## Mo (Im-3m), Br_i defect, other low-energy Br position, CN = 8 (Mo), 1.76 Å to the nearest regular Mo lattice site
r²SCAN results
shortest Br-Mo distance: 2.28 Å